Computed values

With ωB97M-V/SMD//B3LYP-D4, we obtain for the aqueous oxidation of the Si-Ge bond of Si(GeH3)2(OH)-GeH3 (a cluster model of SiGe) by HO2⁻ (3 further explicit waters, etchant at 1 mol/L, multistep oxidation) (remark: this method missed its lab check; ωB97M-V's barriers for Ge and SiGe are far above those from measured etch rates) a gas-phase electronic part of the Gibbs energy barrier at 25 °C of 20.5 kJ/mol, a continuum solvation part of the Gibbs energy barrier at 25 °C of 10.4 kJ/mol, a zero-point part of the Gibbs energy barrier at 25 °C of 0.3 kJ/mol, a thermal enthalpy part of the Gibbs energy barrier at 25 °C of -2.6 kJ/mol and an entropic (-TΔS) part of the Gibbs energy barrier at 25 °C of 8.3 kJ/mol.
With HISS + transition-state theory with a kT/h prefactor, we obtain for vacant O site near the boundary between non-crystalline HfO2 and non-crystalline In3GaZn2O8 (2.0 Å into the amorphous HfO2 from interface 1, total charge +1, reaction: H in the O vacancy → the vacancy + H on a nearby anion) (remark: one path at one site in one model; not checked against measurements) a log10 of the zero-point-corrected forward rate per second (at 125 °C) of -14.1 and a log10 of the zero-point-corrected forward rate per second (at 400 °C) of -2.8.
With CCSD(T)//ωB97X-D3(BJ), we obtain for the gas-phase dissociative ionization e⁻ + GaMe(CF3) → GaMe⁺ + CF3 + 2 e⁻ (remark: not checked against measurements) a thermochemical threshold energy at 0 K of 9.29 eV.
Calculations on an O atom (neighbours In at 2.09 Å (which has 4 O), Zn at 2.22 Å (5 O), In at 2.22 Å (5 O), In at 2.28 Å (6 O)) in amorphous InGaZnO_x (In/Ga/Zn molar ratio 4/1/1) (defect-free, melt-quenched sample 4, broadened by 1 eV, energy scale aligned to the experimental peak of ZnO) with r2SCAN with half a core hole (remark: such values missed their lab check; a learned potential made the glass) yield an onset of the O K-edge absorption (where the cross-section reaches 0.25 Mb) of 531.49 eV, a centroid of the O K-edge absorption (over 528 to 548 eV) of 537.87 eV, a peak energy of the O K-edge absorption (1st of 4 peaks) of 533.9 eV, a peak energy of the O K-edge absorption (2nd of 4 peaks) of 535.6 eV, a peak energy of the O K-edge absorption (3rd of 4 peaks) of 539.6 eV and a peak energy of the O K-edge absorption (4th of 4 peaks) of 545.3 eV.
Calculations on CH3C(C)CH* decomposition to CH3CC* + CH* on an Al-terminated γ-TiAl(110) slab with optB88-vdW//rev-vdW-DF2 (remark: the same calculation in rev-vdW-DF2 missed its lab check) yield an activation barrier from the adsorbed reactant of 0.52 eV.
Calculations on a single Si adatom on bare Si(100), with buckled dimers (p(2×2)) with rev-vdW-DF2 (remark: the same calculation in r2SCAN+rVV10 missed its lab check on barriers; the search for paths was incomplete; probably depends on the cell's size) yield a hopping diffusion barrier in the easiest direction of 0.558 eV and a hopping diffusion barrier in the second easiest direction of 1.098 eV.
With r2SCAN on HSE06 geometries, we obtain for interstitial P in zinc blende indium phosphide (F-43m, #216) (net charge 0, electron spin 1/2, roughly Cs local symmetry) a net spin on all the In atoms of 0.09 electrons and a net spin on all the P atoms of 0.92 electrons.
With G0W0@r2SCAN + r2SCAN relaxation energies, we obtain for Br on Ge's site in GeSi3 (P-4m2) (an ordered alloy) (remark: not converged with the cell's size; not checked against measurements) a transition level above valence band (+1/0) of 0.78 eV.